Simulation summary

| Compound | Space group | System | Theory | Remark | Result |
|---|---|---|---|---|---|
| NaInSeTe | Cc | Te-site Sb, 1 in every 8 substituted | HSE06 | doubtful | theoretical max. energy gap near EF 1.170 eV |
| Zn7S2Se5 | Cm | neutral Zn vacancy (site 6 of 7), supercell size: 42 atoms | HSE06 | doubtful: the moment doesn't fit the electron count, so bands are partly filled on this k-mesh | theoretical max. energy gap near EF 2.327 eV; theoretical HOMO-LUMO gap 0.000 eV; net spin magnetic moment per cell 0.999 μB; highest spin moment of any atom 0.301 μB |